At the HISS level, Pt2Cu3Al4 (P2/m) shows a DOS within ~0.4 eV of EF of 0.271 states/eV per atom.
According to PET-OMAD-S (machine-learned potential), Au2In (Cmc2_1) has a mean atomic volume of 19.1 Å³/atom.
At the PBEsol level, a neutral calcium vacancy (V_Ca) in CaZrIr2 (P4/mmm) (supercell size: 32 atoms, reference: pure elements) shows a formation enthalpy of 3.08 eV.
At the HISS+SOC level, a (010) slab of Rb4Au2O (C2/m) (8.7 Å thick) (remark: doubtful: it includes the strain energy of another functional's geometry) shows a surface energy γ of 0.16 J m⁻².
According to mBEEF, iodine substituting for sulfur (I_S) in orthorhombic silicon(IV) sulfide (1-in-24 replacement) has a cell spin magnetic moment of 1.002 μ_B and a maximum local spin moment of 0.144 μ_B.
At the r2SCAN+SOC level, Gd2ZrO5 (Cmcm) shows a net spin moment of 1.74 μ_B/atom.
According to r²SCAN, a neutral iron vacancy (V_Fe) in CoFe (P-6m2) (cell size N_atoms = 36) has a mean outward displacement of first-shell atoms from the defect site of -0.050 Å and a maximum displacement of a host atom from its unrelaxed position of 0.053 Å.
At the r²SCAN level, Rb2K2BeAs2 (R-3m) shows an electron band mass of 0.29 m₀.